Calculated properties

* acetic acid adsorbed on Si(100)-(2×1), with one NH2 and one H on each dimer, and every NH2 on the same side of the row, adsorbed as the whole molecule, 0.85 per square nanometre: rev-vdW-DF2//r²SCAN+rVV10 (remark: not checked against measurements; at best metastable, as a reacted form is lower in r2SCAN+rVV10) E_ads (negative for stable adsorption) -0.70 eV
* MgCp2 adsorbed on bare NiAl(110), adsorbed as the whole molecule, 1.08 per square nanometre: rev-vdW-DF2 (remark: the same calculation in r2SCAN+rVV10 missed its lab check; partly dissociated, with a bond stretched by over 18%) E_ads (negative for stable adsorption) -0.88 eV